When the reaction Si-O + H2 → Si-H + H-O of one molecule with one Si-O bond in FSG dielectric (SiOF) with [F] = 7 at.% (Si₃₆F₈O₆₈) (one reaction site chosen for its low-lying saddle point, scissile bond 1.62 Å, target Si with a first shell of 1 F and 3 O, leaving O shared by 2 Si at an angle of 135°) is calculated with rev-vdW-DF2 on r²SCAN+rVV10 geometries (remark: not checked against measurements; the glass is a bond-switching model), the energy of the molecule beside the bond before it reacts (relative to the free gas and the empty glass) is -0.13 eV.
When the gas-phase reaction ZnMe(NHMe) → ZnHMe + HN=CH2 is calculated with transition-state theory on PBE0-D3(BJ) (remark: not checked against measurements), the log10 of the high-pressure rate constant in s⁻¹ (200 °C) is -7.0, the log10 of the high-pressure rate constant in s⁻¹ (300 °C) is -3.6 and the log10 of the high-pressure rate constant in s⁻¹ (400 °C) is -1.1.
When the reaction 2 NiAl(s) + AlH(CH3)2(g) → Ni2Al3(s) + 1/4 C(s) + 7/4 CH4(g) is calculated with rev-vdW-DF2 (remark: this method missed its lab check, putting depositions too far uphill), the electronic reaction energy is -2.04 eV, the reaction free energy with each gas at 1 bar (200 °C) is -1.97 eV, the reaction free energy with each gas at 1 bar (300 °C) is -1.98 eV and the reaction free energy with each gas at 1 bar (400 °C) is -1.99 eV.
When an O atom (bonded to 2 Ga and 1 Zn at 1.84 to 2.02 Å) in amorphous oxide with a metal composition of In:Ga:Zn = 1:3:6 (melt-quench model no. 3, without defects) is calculated with HSE06 on r²SCAN geometries (remark: such values missed their lab check; a learned potential made the glass), the quadrupole coupling C_Q of ¹⁷O is 5.62 MHz.
We ran r²SCAN+rVV10//rev-vdW-DF2 on the reaction RhCp(CO)2* + H* → Rh(CO)2* + CpH* on Rh(111) precovered with 12.7 H per nm² (surface cell area 1.57 nm²) (remark: the same calculation in rev-vdW-DF2 missed its lab check on clean surfaces' barriers; the barrier may be too high, as the path starts above the reactants' lowest state; the clean surface's value is doubtful; no saddle was found on the path; the slab's lower magnetic state isn't used; the clean surface's cell may differ in width) and found that its energy of the proposed path's top less that on the clean surface, both relative to the gas is 2.96 eV.
When an In atom (bonded to 5 O; 2.85 Å from the defect) at interstitial H (charge -1; as H on metal; nearest metals In at 1.8 Å, In at 2.9 Å, Zn at 3.3 Å, In at 3.4 Å and Zn at 3.5 Å) in low-density amorphous structure of InGaZnO₄ at 5.24 grams per cubic centimetre is calculated with HSE06 on r²SCAN geometries (remark: such values missed their lab check, which had only other elements; a learned potential made the glass; usually not the lowest form at this charge), the quadrupole coupling C_Q of ¹¹⁵In is 313 MHz.
When the coherent twin interface on the (111) plane in InSb (#216) (rotation-type twin, biaxially compressed by 2% in the fault plane) is calculated with DFT (r2SCAN) (remark: not checked against measurements), the fault energy is 13.1 mJ/m².
When magnesium replacing molybdenum at a (112)[11̄0] symmetrical tilt boundary in C11b MoSi₂ (solute coverage 2.44 atoms/nm²) is calculated with r²SCAN + Landauer transport (remark: this method missed its lab check on pure metals' clean boundaries; may not be converged; sensitive to the cell, as the crystal has few channels), the specific resistance added to the clean boundary's is -3 fΩ m², the specific resistance is 11.8 fΩ m², the mean electron reflection probability is 60.5 % and the Landauer conductance per area is 0.05129 ×10¹⁵ S/m².